Computed values

compound & space group & case & method & remark & result \\
\hline
diffusion of the pair of substitutional Cu and a vacancy on Ti sites along the Σ5 (210)[001] symmetric tilt grain boundary in rock-salt TiN & - & - & DFT-PBEsol & not checked against measurements; may depend on the cell's width & energy barrier to migration along [12̄0] 3.26 eV; lowest-direction migration energy relative to bulk 0.11 eV; migration barrier in the easiest direction minus the bulk's, plus the segregation energy -1.12 eV \\
monoclinic Ga₂O₃ & - & vanadium at the Ga position, charge +1, spin 1/2, on the Ga site with 6 O at a mean 2.00 Å, about Cs symmetry, nucleus: O with 2 Ga at 1.87 to 2.01 Å and 1 V at 1.88 Å, 1.88 Å from the atom with the most spin, mean of 2 alike & r²SCAN on HSE06 geometries & - & ¹⁷O nuclear quadrupole coupling e²Qq/h 2.72 MHz; Voronoi atomic spin population ρ 0.003 electrons \\
gas-phase ion-pair formation e⁻ + YH(tBu)2 → Y(tBu)2⁺ (rearranged) + H⁻ + e⁻ & - & - & B2GP-PLYP-D3(BJ)//ωB97X-D3(BJ) & not checked against measurements & thermodynamic energy threshold E_thr at 0 K 7.34 eV \\
wurtzite AlN with Mg on 8.33% of the cation sites and Si on 8.33% of the cation sites & - & (0001) film at +3% biaxial strain, one quasi-random Al40Mg4Si4N48 cell, uniform polarization reversal through the layered hexagonal structure & DFT-PBEsol & the same calculation in r2SCAN+rVV10 missed its lab check; real films switch at far lower fields & Ec,int from the path's maximum slope, forward direction 21.0 MV/cm; intrinsic coercive field for backward switching, from the steepest slope of the energy path 21.0 MV/cm \\
HN(CH₃)₂* → N(CH₃)₂* + H* on Pt(111) & - & - & r²SCAN+rVV10//rev-vdW-DF2 & the same calculation in rev-vdW-DF2 missed its lab check & intrinsic activation energy of the surface step, from the adsorbed reactant 1.27 eV; transition-state energy relative to the gas-phase reactant -0.48 eV \\
ScAl & Pm3̄m, no. 221 & unsupported Ø 0.45 nm nanowire with [110] axial orientation, made, periodic Al₂Sc₂ cell of 4 atoms, current parallel to the wire, at 300 K & RPBE on rescaled r²SCAN geometries & not checked against measurements; functionals differ widely on its moments; gapped, so only thermal carriers conduct and the value is very unsure & ballistic conductance 0.0213 G₀; Sharvin conductance per unit cross section GSh/A 0.0100 ×10¹⁵ S/m²; ballistic G/A as a fraction of the bulk value 0.0258; conductivity normalised by its bulk value at the same constant τ 0.0057 \\
N on O's site near the interface of Al2O3 on Al0.25Ga0.75N(0001) & - & 2.9 Å into the amorphous Al2O3 from interface 2, the N face, (000-1), of Al0.25Ga0.75N against Al2O3, at a site bonded to 3 Al & DFT-HSE06 & one site in one model; this method missed its lab check & defect transition level above the valence band of Al₀.₂₅Ga₀.₇₅N for charge 0 → -1, without lattice relaxation after the transition 3.11 eV; lattice relaxation energy following the vertical 0 → -1 transition 1.21 eV; defect transition level above the valence band of Al₀.₂₅Ga₀.₇₅N for charge -1 → 0, without lattice relaxation after the transition 0.72 eV; lattice relaxation energy following the vertical -1 → 0 transition 1.17 eV; mass-weighted distortion ΔQ (0/-1) 1.7 amu^½ Å \\
NiCl₂(101̄4) with a single extra NiCl₂ formula unit & - & reaction Ni* + 2 Cl* + H(Me2amd)(g) → NiCl(Me2amd)(g) + HCl(g) (Me2amd = N,N'-dimethylacetamidinate) at the added Ni atom (originally bonded to 4 Cl), surface area of 1.44 nm² per cell & ωB97M-V//r²SCAN+rVV10 & r2SCAN+rVV10 missed its lab check on which materials etch & ΔE_rxn per atom removed (overall reaction) 1.60 eV \\
the reaction HBr* → Br* + H* on Si-terminated HfSi(210) (axes b < c < a) & - & - & RPBE//rev-vdW-DF2 & the saddle is mainly another motion than the bond's breaking & intrinsic activation energy of the surface step, from the adsorbed reactant 0.02 eV; transition-state energy relative to the gas-phase reactant -0.16 eV \\
cleavage by aqueous HCl of the Ge–N bond in a GeF₃-NH₂ cluster modeling the oxidized surface of germanium nitride & - & associative route in 1 M pre-associated etchant with 3 extra explicit solvent waters & PBE0-D3(BJ)/SMD//B3LYP-D4 & this method missed its lab check & Gibbs free energy barrier at 25 °C (largest rise from the reactants or any preceding minimum) 84.1 kJ mol⁻¹; base-10 logarithm of the per-bond Eyring rate in s⁻¹ at 25 °C and a pre-associated etchant concentration of 1 mol L⁻¹ -1.9 \\
Si & - & Zn substitutional paired with an In substitutional, energetically preferred configuration in each charge state & DFT-HSE06 & - & ε(0/-1) − E_VBM at ΔV/V = -1.5% (hydrostatic) 0.248 eV; ε(0/-1) − E_VBM at ΔV/V = +1.5% (hydrostatic) 0.253 eV; charge transition level ε(0/-1) relative to the VBM at -2% biaxial strain in the (001) plane, most favorable defect orientation 0.214 eV; charge transition level ε(0/-1) relative to the VBM at +2% biaxial strain in the (001) plane, most favorable defect orientation 0.126 eV; CTL (0/-1) from the valence band edge at -1% strain, [110] uniaxial loading, most favourable orientation 0.179 eV; CTL (0/-1) from the valence band edge at +1% strain, [110] uniaxial loading, most favourable orientation 0.241 eV \\
a-InZnO (In:Zn = 1:5) & - & O atom (bonded to 4 Zn; 3.50 Å from the defect) at an O vacancy (charge +2; the missing O was bonded to 4 Zn; nearest metals Zn at 1.9 Å, Zn at 1.9 Å, Zn at 2.1 Å, Zn at 2.3 Å and Zn at 3.4 Å) & DFT-r2SCAN & not checked against measurements; a learned potential made the glass; includes a lasting rearrangement of the glass; without the cell's charged background, about 0.2 eV higher per unit of positive charge; with the core hole its sign may differ & O 1s XPS binding energy shift (initial-state approximation) referenced to the mean of all O sites in the defect-free film 0.04 eV; initial-state contribution to the O 1s binding energy shift, referenced to the same atom with no defect present -0.01 eV \\
oxygen vacancy with incorporated sulfur near the interface between amorphous HfO₂ and the amorphous In₂O₃ beneath it & - & 6.5 Å into the a-In₂O₃ from interface 1 & HISS & one site in one model; not checked against measurements & dissociation energy for release of a free S atom, defect charge q = +1 in both initial and final states 3.21 eV; dissociation energy for release of a free S atom, defect charge q = 0 in both initial and final states 5.05 eV \\
P vacancy near the Al₂O₃/In-terminated InP(001) interface & - & 2.0 Å inside InP from interface 1, the cation-terminated top InP (001) surface capped by Al₂O₃ & DFT-r2SCAN & one site in one model; a metastable level in HSE06; the same calculation in HSE06 missed its lab check & thermodynamic charge-state transition energy (+3/+2) from the valence band top of InP 0.24 eV \\
TeO₂ with an amorphous structure & - & reaction Te-O + H2O → Te-OH + H-O of one molecule with one Te-O bond, scission of a representative 2.13 Å bond, with 4 O around the attacked tellurium and 2 Te subtending 132° at the leaving oxygen & r²SCAN on r²SCAN+rVV10 geometries & barely checked against measurements; a learned potential made the glass; other bonds change too; probably about 0.2 eV too low, to judge by coupled cluster on molecules & ETS − E(lowest state of the molecule beside the bond) 1.27 eV \\
alpha-quartz GeO₂ & - & H interstitial defect paired with a Ge vacancy, 0 charge state, S = 1/2, symmetry close to C1 & DD-PBE0 on HSE06 geometries & - & integrated spin density summed over all Ge sites -0.01 electrons; integrated spin density summed over all H sites 0.00 electrons; integrated spin density summed over all O sites 1.01 electrons \\
4H-SiC & - & Sc at the Si position paired with Cl at the C position, 4H polytype, charge +1, spin 1/2, on the quasi-cubic site of C and the quasi-cubic site of Si, about Cs symmetry, nucleus: C with 4 Si at 1.87 to 1.89 Å, 3.1 Å from the atom with the most spin & PBEsol on HSE06 geometries & - & ¹³C isotropic hyperfine parameter a_iso 29.3 MHz; b(¹³C) (where A∥ = a + 2b) 1.26 MHz; Voronoi atomic spin population ρ 0.025 electrons \\
amorphous InGaZnO_x (In/Ga/Zn molar ratio 10/1/1) & - & In atom (bonded to 5 O; 3.18 Å from the defect) at an O vacancy holding one H (charge -1; as H on metal; the missing O was bonded to 4 In; nearest metals In at 1.7 Å, In at 1.9 Å, In at 2.6 Å, In at 2.6 Å and In at 4.0 Å) & LAK on r²SCAN geometries & such values missed their lab check, which had only other elements; a learned potential made the glass; it may ionize in a larger cell; metals trap two of the electrons, and in HSE06 such forms are almost never as stable as charge +1 & ¹¹⁵In nuclear quadrupole coupling constant (C_Q) -152 MHz \\
initially bare (110)-oriented rutile SnO₂ after a surface uptake of 0.8 × 10¹⁴ HF/cm² & - & surface area of 1.29 nm² per cell & r²SCAN+rVV10 & sensitive to the slab's thickness & ⟨q_Bader⟩ before modification, surface Sn sites taking up 1 added F 2.53 e; mean Bader charge of surface Sn bonded to 1 added F, after modification 2.64 e; mean interatomic distance, prior to modification, along the Sn–O back bonds that stay intact, for surface Sn binding 1 added F 2.035 angstrom; mean bond distance from surface Sn carrying 1 added F to its back-bonded O neighbors, intact bonds, after modification 2.081 angstrom \\
rock-salt MgO with 8 Zn for Mg in 16 formula units & - & one quasi-random cell, stress-free, space group P1, pseudocubic axes a ≤ b ≤ c, single domain at 0 K and fixed strain & r²SCAN+rVV10 with PBEsol's Born charges and ε∞ & this method missed its lab check; r2SCAN+rVV10 misses the rise in permittivity seen in real (Be,Mg)O films & mean zero-frequency dielectric permittivity ε(0) 15.0; static relative permittivity along the a axis 15.1; static dielectric tensor component εbb 14.8; c-axis static dielectric constant 15.2 \\
β-Si₃N₄ & P6₃/m, no. 176 & C at the Si position, μ_tot(q = -1) = 1 μB, μ_tot(q = -2) = 0 μB & DFT-HSE06 & one charge is never the lowest (negative U); such values missed their lab check & PL FWHM (0 K, hole capture, initial charge -2) 0.83 eV \\
Ge & Fd3̄m, no. 227 & mode I cleavage on (111), cut across the 2.46 Å interlayer gap, surface reconstruction in a cell measuring 4.02 by 6.96 Å & HSE06 on r²SCAN geometries & not checked against measurements & ideal work of separation to form two relaxed surfaces in the most favorable configuration found with r2SCAN 2.25 J m⁻² \\
reconstructed C54 TiSi₂(001) slab with 5.1 I per nm² adsorbed & - & reaction HI(g) → I(surface) + 1/2 H2(g), surface area of 1.57 nm² per cell & r²SCAN+rVV10 & not checked against measurements; a rebuilt layer, which a real surface needn't reach & mean differential reaction energy over the range from zero to this coverage -2.04 eV \\
amorphous Ga-Zn oxide (Ga:Zn = 1:1) & - & Ga atom (bonded to 4 O; 3.15 Å from the defect) at interstitial H (charge +1; as a hydroxyl; nearest metals Zn at 2.4 Å, Ga at 2.4 Å, Zn at 2.4 Å, Ga at 2.6 Å and Zn at 3.0 Å) & DFT-r2SCAN & not checked against measurements; a learned potential made the glass; without the cell's charged background, about 0.2 eV higher per unit of positive charge; with the core hole its sign may differ & Ga 1s XPS binding energy shift (initial-state approximation) referenced to the mean of all Ga sites in the defect-free film -0.19 eV; initial-state contribution to the Ga 1s binding energy shift, referenced to the same atom with no defect present 0.07 eV \\
sinoite (Si₂N₂O) & - & Al at the Si position paired with Al at the Si position, charge -1, spin 1/2, about C1 symmetry, nucleus: Al with 1 O at 1.70 Å and 3 N at 1.81 to 1.87 Å, part of the defect, 1.87 Å from the atom with the most spin & r²SCAN on HSE06 geometries & - & ²⁷Al CQ 6.04 MHz; Voronoi atomic spin population ρ -0.004 electrons \\
HfO₂ with the monoclinic P21/c structure, La acceptors on 12.5% of the cation sublattice, O-site vacancies (3.12%) providing charge compensation & - & polar-phase (001) in-plane lattice, ε∥ = +2%, this phase in its lowest-energy epitaxial orientation, single quasirandom Hf₂₈La₄O₆₂ supercell & DFT-PBEsol & not checked against measurements & pseudocubic short-axis length 5.188 angstrom; intermediate pseudocubic lattice parameter 5.193 angstrom; longest pseudocubic axis 5.366 angstrom \\
amorphous InGaZnO_x (In/Ga/Zn molar ratio 1/3/6) & - & Ga atom (bonded to 4 O at 1.82 to 1.92 Å), defect-free quenched configuration #7 & DFT-r2SCAN & such values missed their lab check; a learned potential made the glass & quadrupole interaction constant C_Q of the ⁷¹Ga nucleus 16.6 MHz; asymmetry parameter of the nuclear quadrupole interaction 0.65 \\
Zn₄SeS₃ & P4̄3m, no. 215 & N interstitial defect, alloy with ordered site occupancies & DFT-r2SCAN & - & shortest N–S bond length, q = +1 1.57 angstrom; shortest N–S bond length, q = 0 1.66 angstrom; shortest N–S bond length, q = -1 1.67 angstrom \\
(100)-oriented NiO with a clean surface & - & etch step SF4(g) → F (on 1 Ni) + SF3 (on 2 Ni and 1 O), with the surface's Ni-O parted (SF4 breaking its S-F bond), surface area of 1.38 nm² per cell & RPBE//r²SCAN+rVV10 & not checked against measurements; no Hubbard U & energy of reaction, separated reactants to product 0.24 eV \\
α-cristobalite SiO2(101) with 4.9 single silanols per nm² & - & etch step (*O)3Si(NH2) + HF(g) + H2O(g) → (*O)3SiF + H2O(g) + NH3(g) (HF replacing NH2, with H2O as the proton's relay), 1.63 nm² cell & HSE06-D3(BJ)//r²SCAN+rVV10 with a ωB97M-V cluster correction & not checked against measurements; a proton is already shared or passed in the adsorbed state; other bonds change too & simultaneous adsorption energy of both reactant molecules (below zero when bound) -1.47 eV \\
pristine monoclinic HfO₂(001) & - & C atom (bonded to H, 2 C and Ru; one of 8 alike) of intact adsorbed RuCp2, coverage 0.95 × 10¹⁴ cm⁻² & r²SCAN ΔSCF on r²SCAN+rVV10 geometries & not checked against measurements; the surface is metastable, as it has a lower form; a bond of the surface opens & core-level C 1s binding-energy shift (relative to C bonded to H, 2 C and Ru in gaseous RuCp2) 0.59 eV; initial-state part of the C 1s shift (relative to C bonded to H, 2 C and Ru in gaseous RuCp2) 1.48 eV; final-state (screening) part of the C 1s shift (relative to C bonded to H, 2 C and Ru in gaseous RuCp2) -0.89 eV \\
amorphous In-Zn oxide (In:Zn = 1:3) & - & O atom (bonded to 2 In and 2 Zn; 3.84 Å from the defect) at an O vacancy holding one H (charge +1; as H on metal; the missing O was bonded to 3 In and 1 Zn; nearest metals In at 2.0 Å, In at 2.3 Å, Zn at 2.6 Å, In at 2.7 Å and In at 3.6 Å) & DFT-r2SCAN & not checked against measurements; a learned potential made the glass; without the cell's charged background, about 0.2 eV higher per unit of positive charge; with the core hole its sign may differ & O 1s XPS binding energy shift (initial-state approximation) referenced to the mean of all O sites in the defect-free film 0.09 eV; initial-state contribution to the O 1s binding energy shift, referenced to the same atom with no defect present -0.08 eV \\